First-principles data

LiLa2SbO6 [P21/c], element: Sb by r2SCAN, harmonic => RMS displacement of Sb along one axis at 298 K (r2SCAN) 0.061 angstrom